Calculated properties

At the r2SCAN with HSE06's shift level, glassy GeAsTe (atomic ratio Ge:As:Te = 24:36:40) (remark: a learned potential made the glass) shows a refractive index at 1550 nm of 4.202.
According to r2SCAN+rVV10, glassy BC:H (33 at.% B, 42 at.% C and 25 at.% H, 2.004 g/cc) (remark: a learned potential made the glass) has a pressure of 2.8 GPa.
According to r2SCAN+rVV10, amorphous Si90Li10 oxide (remark: a learned potential made the glass; this method failed its lab check; its conductivities tend to be low) has a Allen-Feldman thermal conductivity (600 K) of 1.20 W/(m K).
According to r2SCAN+rVV10, amorphous Se37S31As19Te13 (remark: a learned potential made the glass; its conductivities tend to be high) has a Cahill-Pohl minimum thermal conductivity at 300 K of 0.27 W/(m K), a Cahill-Pohl minimum thermal conductivity at high temperature of 0.27 W/(m K), a longitudinal speed of sound of 2.24 km/s and a transverse speed of sound of 1.19 km/s.